CsHSb2MoO9 in P21/c; HSE06 (remark: doubtful: the cell isn't fully relaxed); E_form -1.5 eV atom⁻¹
trigonal Hf3ZrSe7Te in P3m1; HSE06; mean density of states in a window of roughly ±0.4 eV centred on EF 0.118 states/eV per atom
MgSn2O3 in C2/m, -3% biaxial strain in the (001) plane, other dimensions held; LDA; me* 0.59 m0
CoPtPdSi3 in P4mm, at 10 GPa; r2SCAN; mean density of states in a window of roughly ±0.2 eV centred on EF 0.439 states/eV per atom
rhombohedral Rh4Ni in R-3m; PBEsol; atomic volume 13 Å³/atom
rhombohedral ZnAl2C in R-3m; r2SCAN; atomic volume 15 Å³/atom
orthorhombic CaMg2Ru in Cmcm; HSE06; calculated electronic band gap 0.0 eV
monoclinic ordered Cs0.5Rb0.5O in C2/c, in the unit cell of CsKO2; LDA; calculated electronic band gap 2.0 eV